Calculations on NH2 on Ir(100) with rev-vdW-DF2 yield a closest N(ads)–Ir(surf) contact of 2.08 Å and a r(N–H) within the adsorbate of 1.02 Å.